Computed values

| Crystal | Space group | System | Method | Remark | Defect formation enthalpy ΔH_f [eV] |
|---|---|---|---|---|---|
| BiSnSbS4 | - | Bi_Sb^{0} in a sheet, 28-atom supercell, elemental reference states | LDA | - | -0.32 |
| ZrSi2 | Cmcm | v_Si^{0} (next to 4 Si and 4 Zr), 30-atom supercell, Si-rich conditions | PBE | doubtful: it includes the strain energy of another functional's geometry | 1.67 |
| GeS2 | Ibam | neutral S-on-Ge antisite, under -2.4% of biaxial strain in the (001) plane, 36-atom cell, Ge-rich | SevenNet-0+D3(BJ) (machine-learned potential) | - | 3.13 |
| TiMgO3 | C2/m | v_O^{0} (5-fold site), 30-atom supercell, elemental reference states | RPBE | - | 5.87 |